Q: What does r2SCAN meta-GGA give for Ni2PdSe4 (Fd-3m)?
A: The Re(ε) at 633 nm is -5.7 and the Im(ε) at 633 nm is 18.